According to HSE06, Ni on Si's site in 4H-SiC in P63mc (4H polytype, charge +1, spin 1/2, on the hexagonal site of Si, about Cs symmetry, nucleus: Ni with 4 C at 1.92 to 1.94 Å, part of the defect and with the most spin) has a ∫(ρ↑ − ρ↓) dV over the atom's Voronoi cell of 0.784 electrons, a s-orbital spin population in the atom's PAW sphere of 0.003 electrons, a PAW-sphere p spin population of the atom of 0.033 electrons and a d contribution to the site's PAW-sphere spin magnetisation of 0.693 electrons.

According to DD-PBE0 on HSE06 geometries, the Sn_Si–Si_i center in diamond cubic silicon in Fd-3m (charge +1, spin 1/2, about Cs symmetry, nucleus: Si with 4 Si at 2.38 to 2.39 Å, 2.77 Å from the atom with the most spin) (remark: this charge is never the stable one) has a ∫(ρ↑ − ρ↓) dV over the atom's Voronoi cell of 0.016 electrons.

According to DD-PBE0 on HSE06 geometries, the Au_Si defect in beta-silicon nitride (charge +1, spin 1, about C1 symmetry, nucleus: Au with 4 N at 1.94 to 2.14 Å, part of the defect, 1.94 Å from the atom with the most spin) has a ∫(ρ↑ − ρ↓) dV over the atom's Voronoi cell of 0.331 electrons.

According to r2SCAN on HSE06 geometries, the Al_Hf defect in hafnia (HfO2) in Pca21 (charge 0, spin 1/2, about C1 symmetry, nucleus: Hf with 7 O at 2.01 to 2.44 Å, 2.44 Å from the atom with the most spin) (remark: a lower, rearranged state exists; the electron may be partly the host's own) has a ∫(ρ↑ − ρ↓) dV over the atom's Voronoi cell of -0.008 electrons.